Computed values

- amorphous Ga-Zn-O with Ga:Zn = 5:1, O atom (bonded to 3 Ga; 2.78 Å from the defect) at an O vacancy holding one H (charge +1; as H on metal; the missing O was bonded to 2 Ga and 1 Zn; nearest metals Ga at 2.0 Å, Ga at 2.0 Å, Zn at 2.6 Å, Ga at 3.1 Å and Ga at 3.3 Å): DFT-r2SCAN (remark: not checked against measurements; a learned potential made the glass; without the cell's charged background, about 0.2 eV higher per unit of positive charge; with the core hole its sign may differ) initial-state O 1s core-level binding energy shift relative to the O average in the defect-free film 0.03 eV, initial-state ΔBE(O 1s) vs. the same atom without the defect 0.13 eV
- amorphous In-Ga-O with In:Ga = 1:5, O atom (bonded to 3 In and 1 Ga; 3.98 Å from the defect) at interstitial H (charge -1; as H on metal; nearest metals Ga at 1.6 Å, In at 2.1 Å, Ga at 3.0 Å, Ga at 3.0 Å and Ga at 3.3 Å): DFT-r2SCAN (remark: not checked against measurements; a learned potential made the glass; usually not the lowest form at this charge; without the cell's charged background, about 0.2 eV higher per unit of positive charge; with the core hole its sign may differ) initial-state O 1s core-level binding energy shift relative to the O average in the defect-free film -0.29 eV, initial-state ΔBE(O 1s) vs. the same atom without the defect -0.06 eV
- amorphous In-Zn-O with In:Zn = 5:1, O atom (bonded to 1 In and 3 Zn; 2.56 Å from the defect) at an O vacancy with one H 2.8 Å away (charge -1; as H on metal; the missing O was bonded to 2 In and 1 Zn; the metals nearest to the vacant site are In at 1.8 Å, Zn at 1.9 Å, In at 2.5 Å, Zn at 2.7 Å and In at 3.6 Å): DFT-r2SCAN (remark: not checked against measurements; a learned potential made the glass; it may ionize in a larger cell; metals trap two of the electrons, and in HSE06 such forms are almost never as stable as charge +1; without the cell's charged background, about 0.2 eV higher per unit of positive charge; with the core hole its sign may differ) initial-state O 1s core-level binding energy shift relative to the O average in the defect-free film 0.19 eV, initial-state ΔBE(O 1s) vs. the same atom without the defect -0.05 eV
- amorphous In-Ga-Zn oxide (In:Ga:Zn = 1:4:1), O atom (bonded to 2 Ga and 1 Zn; 2.54 Å from the defect) at an O vacancy holding two H (charge 0; as two H on metals; the missing O was bonded to 3 Ga and 1 Zn; nearest metals Ga at 1.7 Å, Ga at 2.0 Å, Ga at 2.4 Å, Zn at 2.7 Å and Ga at 3.5 Å): DFT-r2SCAN (remark: not checked against measurements; a learned potential made the glass; with the core hole its sign may differ) initial-state O 1s core-level binding energy shift relative to the O average in the defect-free film 0.07 eV, initial-state ΔBE(O 1s) vs. the same atom without the defect 0.16 eV
- amorphous InGaZnO4 of low density (5.53 g/cm³), O atom (bonded to 2 Ga and 2 Zn; 3.04 Å from the defect) at interstitial H (charge +1; as a hydroxyl; nearest metals Zn at 2.4 Å, Ga at 2.7 Å, Zn at 2.8 Å, Ga at 2.8 Å and Zn at 2.9 Å): DFT-r2SCAN (remark: not checked against measurements; a learned potential made the glass; without the cell's charged background, about 0.2 eV higher per unit of positive charge; with the core hole its sign may differ) initial-state O 1s core-level binding energy shift relative to the O average in the defect-free film 0.40 eV, initial-state ΔBE(O 1s) vs. the same atom without the defect -0.05 eV
- amorphous In-Ga-Zn-O (In:Ga:Zn = 3:2:1), O atom (bonded to 2 In and 1 Ga; 2.84 Å from the defect) at an O vacancy holding two H (charge +2; as one H on metal and a hydroxyl; the missing O was bonded to 2 In and 2 Ga; nearest metals Ga at 1.7 Å, In at 2.3 Å, In at 2.4 Å, Ga at 2.6 Å and In at 3.5 Å): DFT-r2SCAN (remark: not checked against measurements; a learned potential made the glass; without the cell's charged background, about 0.2 eV higher per unit of positive charge; with the core hole its sign may differ) initial-state O 1s core-level binding energy shift relative to the O average in the defect-free film 0.10 eV, initial-state ΔBE(O 1s) vs. the same atom without the defect 0.07 eV
- amorphous In-Ga-Zn-O (In:Ga:Zn = 1:3:2), O atom (bonded to 2 Ga and 1 Zn; 2.62 Å from the defect) at an O vacancy with one H 3.9 Å away (charge -1; as H on metal; the missing O was bonded to 2 Ga and 1 Zn; the metals nearest to the vacant site are Zn at 1.2 Å, Ga at 1.8 Å, Ga at 2.2 Å, Zn at 3.1 Å and Zn at 3.6 Å): DFT-r2SCAN (remark: not checked against measurements; a learned potential made the glass; metals trap two of the electrons, and in HSE06 such forms are almost never as stable as charge +1; includes a lasting rearrangement of the glass; without the cell's charged background, about 0.2 eV higher per unit of positive charge; with the core hole its sign may differ) initial-state O 1s core-level binding energy shift relative to the O average in the defect-free film -0.06 eV, initial-state ΔBE(O 1s) vs. the same atom without the defect 0.17 eV
- amorphous In-Ga-Zn-O (In:Ga:Zn = 4:1:1), O atom (bonded to 4 In and 1 Zn; 3.10 Å from the defect) at an O vacancy (charge 0; the missing O was bonded to 4 In; nearest metals In at 1.9 Å, In at 2.2 Å, In at 2.3 Å, In at 2.7 Å and In at 3.9 Å): DFT-r2SCAN (remark: not checked against measurements; a learned potential made the glass; with the core hole its sign may differ) initial-state O 1s core-level binding energy shift relative to the O average in the defect-free film 0.19 eV, initial-state ΔBE(O 1s) vs. the same atom without the defect -0.05 eV
- amorphous Ga-Zn-O with Ga:Zn = 1:1, O atom (bonded to 1 Ga and 2 Zn; 3.29 Å from the defect) at interstitial H (charge -1; as a hydroxyl; nearest metals Ga at 2.4 Å, Ga at 2.6 Å, Zn at 2.7 Å, Ga at 2.8 Å and Ga at 2.8 Å): DFT-r2SCAN (remark: not checked against measurements; a learned potential made the glass; metals trap two of the electrons; without the cell's charged background, about 0.2 eV higher per unit of positive charge; with the core hole its sign may differ) initial-state O 1s core-level binding energy shift relative to the O average in the defect-free film -0.04 eV, initial-state ΔBE(O 1s) vs. the same atom without the defect 0.04 eV
- amorphous In-Ga-O with In:Ga = 2:1, O atom (neighbours Ga at 1.79 Å (which has 4 O), In at 2.04 Å (5 O), In at 2.27 Å (4 O); 3.27 Å from the defect) at an O vacancy (charge 0; the missing O was bonded to 2 In and 1 Ga; nearest metals In at 1.7 Å, In at 1.9 Å, Ga at 2.0 Å, In at 3.6 Å and In at 3.8 Å): DFT-r2SCAN (remark: not checked against measurements; a learned potential made the glass; with the core hole its sign may differ) initial-state O 1s core-level binding energy shift relative to the O average in the defect-free film -0.51 eV, initial-state ΔBE(O 1s) vs. the same atom without the defect -0.34 eV
- amorphous In-Ga-Zn oxide (In:Ga:Zn = 10:1:1), O atom (bonded to 4 In; 3.18 Å from the defect) at an O vacancy with one H 2.1 Å away (charge -1; as H on metal; the missing O was bonded to 3 In and 1 Zn; the metals nearest to the vacant site are In at 1.6 Å, In at 1.8 Å, Zn at 2.4 Å, In at 2.8 Å and In at 3.5 Å): DFT-r2SCAN (remark: not checked against measurements; a learned potential made the glass; it may ionize in a larger cell; metals trap two of the electrons, and in HSE06 such forms are almost never as stable as charge +1; without the cell's charged background, about 0.2 eV higher per unit of positive charge; with the core hole its sign may differ) initial-state O 1s core-level binding energy shift relative to the O average in the defect-free film 0.12 eV, initial-state ΔBE(O 1s) vs. the same atom without the defect 0.07 eV
- amorphous In-Ga-Zn-O (In:Ga:Zn = 5:1:6), O atom (bonded to 2 In and 2 Zn; 2.47 Å from the defect) at an O vacancy with one H 2.0 Å away (charge -1; as H on metal; the missing O was bonded to 1 In, 1 Ga and 1 Zn; the metals nearest to the vacant site are Zn at 1.6 Å, Ga at 1.7 Å, In at 2.3 Å, Zn at 3.4 Å and In at 3.4 Å): DFT-r2SCAN (remark: not checked against measurements; a learned potential made the glass; it may ionize in a larger cell; metals trap two of the electrons, and in HSE06 such forms are almost never as stable as charge +1; without the cell's charged background, about 0.2 eV higher per unit of positive charge; with the core hole its sign may differ) initial-state O 1s core-level binding energy shift relative to the O average in the defect-free film -0.49 eV, initial-state ΔBE(O 1s) vs. the same atom without the defect 0.00 eV